First-principles data

Task: estimate the GGA-PBEsol result for NaPd2H2 (space group P-3m1).
Answer: magnetization M 0.0 μB per atom